First-principles data

Within r2SCAN+rVV10, the reaction O-H* + MoF6 → O-MoF5* + HF at a full inhibitor layer of bis(dimethylamino)dimethylsilane (bound by SiMe2(NMe2)2 + H* → SiC4H12N* + C2H7N; 1.8 per nm²) on a-Al2O3 (7.2 OH/nm²) (1.11 nm² periodic slab model) (remark: not checked against measurements; one patch of a glass that a learned potential made; the slab has a lower form; the top may be a constrained point on the way into the layer) is found to have an increase in TS energy caused by the inhibitor, relative to the uninhibited surface, each at its best site of 0.52 eV.